Simulation summary

crystal  space group  method  remark  net spin moment [μB/atom]
CuSnAsTe  No. 160  r²SCAN+rVV10  -  0.00
Ca7Pd8SnTe8O48  No. 147  r²SCANh  -  0.00
BiGa8V7O24  P-3m1  r²SCAN+U  the magnetic order is undecided  0.35
CrIrO4  No. 65  r²SCAN+U  the magnetic order is undecided  0.27
CuGeAsTe  No. 31  r²SCAN+rVV10  -  0.00
SrMg2O3  No. 71  PBE0  -  0.00
Sr3AgMg8(PO4)8  No. 2  PBE0  the magnetic order is undecided  0.02
K2Y2B2P4O16(OH)2  No. 2  r2SCAN  -  0.00
Yb3Ga5O12 garnet  -  HSE06  the magnetic order is undecided  0.00
Pd3Te2  No. 63  r2SCAN  -  0.00
MgMnTi2O6  No. 146  r²SCAN+U  -  0.00
Ba7HgAl16O32  P1  r2SCAN  -  0.00
K2Sn(SO4)2  No. 166  r2SCAN  -  0.00
AgGa5S8  P-42m  HSE06  -  0.00
WPt  Fd-3m  r2SCAN  -  0.00
K3TaS4  No. 62  r²SCAN+rVV10  -  0.00
Ba8In8O19  No. 8  r2SCAN  -  0.00
MgNi12Al3  No. 123  r2SCAN  -  0.25
L-Mg2NF  -  r2SCAN  -  0.00
BaCuO2(O2)  P-1  r²SCAN+U  -  0.00
CsInTe  No. 62  r²SCAN+rVV10  -  0.00
Sc2ZnAl3Ge4  No. 6  r2SCAN  -  0.00
GeP  No. 194  r2SCAN  -  0.00
Ta2BS  No. 194  PBEsol  -  0.00
Ta3Nb2  No. 139  optB86b-vdW  -  0.00
Sr3Al2O6  No. 82  HSE06  -  0.00
Pd2AgAl  No. 139  r2SCAN  -  0.00
Cs3Sb2Br9  No. 164  r²SCAN+rVV10  -  0.00
AgCdAsO4  No. 62  r2SCAN  -  0.00
Cu2GeSeS2  No. 9  r²SCAN+rVV10  -  0.00
Ti3CuO  No. 63  r²SCAN+rVV10  -  0.00
SrZn2As2  Pnma  r2SCAN  -  0.00